{"compound": "CoH* + H* → Co* + H₂* on CoSi₂ (111), Si-terminated surface", "method": "optB88-vdW//rev-vdW-DF2", "remark": "this method puts whole depositions too far uphill", "reaction energy (each species adsorbed separately) [eV]": 0.38}